{"formula": "Y-Ni-Pt-Zn compound Y3NiPt2Zn3", "sg": "P-62m", "xc": "PBEsol + SOC", "plasma frequency along the a axis [eV]": 2.9, "plasma energy along the c axis [eV]": 4.6}
{"formula": "YCo2Si2 (yttrium cobalt silicide)", "sg": "I4/mmm", "xc": "r2SCAN", "plasma frequency along the a axis [eV]": 3.5, "plasma energy along the c axis [eV]": 5.1}
{"formula": "Ta-Nb compound Ta4Nb", "sg": "I4/m", "xc": "PBEsol + SOC", "plasma frequency along the a axis [eV]": 7.3, "plasma energy along the c axis [eV]": 8.1}
{"formula": "Dy-Cu-Al compound DyCuAl", "sg": "P-62m", "xc": "r2SCAN", "plasma frequency along the a axis [eV]": 3.5, "plasma energy along the c axis [eV]": 4.3}
{"formula": "HoNi4As2 (holmium nickel arsenide)", "sg": "P4_2/mnm", "xc": "r2SCAN", "unscreened plasma frequency [eV]": 2.9, "rms Fermi velocity [×10⁶ m/s]": 0.27, "N(E_F) for both spins [per eV per atom]": 0.61, "EPC constant λ": 0.25, "transport electron-phonon coupling constant": 0.27, "median phonon energy weighted by α_tr²F(ω)/ω [meV]": 18}
{"formula": "LaCu2Ge2", "sg": "I4/mmm", "xc": "r2SCAN", "unscreened plasma frequency [eV]": 5.1, "rms Fermi velocity [×10⁶ m/s]": 0.79, "ω_log [meV]": 13, "λ-weighted rms phonon frequency √⟨ω²⟩ [meV]": 16, "product λ⟨ω²⟩ of electron-phonon coupling strength and mean-square phonon energy [meV²]": 87, "phonon energy at which the cumulative electron-phonon coupling λ(ω) reaches half its total [meV]": 13}
{"formula": "beta-niobium hemicarbide", "sg": "P-31m", "xc": "r2SCAN", "unscreened plasma frequency [eV]": 3.1, "rms Fermi velocity [×10⁶ m/s]": 0.39, "N(E_F) for both spins [per eV per atom]": 0.35, "EPC constant λ": 0.33, "transport electron-phonon coupling constant": 0.33, "median phonon energy weighted by α_tr²F(ω)/ω [meV]": 23}
{"formula": "W-Ru compound WRu3", "sg": "P-6m2", "xc": "PBEsol + SOC", "unscreened plasma frequency [eV]": 6.8, "rms Fermi velocity [×10⁶ m/s]": 0.48, "ω_log [meV]": 19, "λ-weighted rms phonon frequency √⟨ω²⟩ [meV]": 21, "product λ⟨ω²⟩ of electron-phonon coupling strength and mean-square phonon energy [meV²]": 320, "phonon energy at which the cumulative electron-phonon coupling λ(ω) reaches half its total [meV]": 20}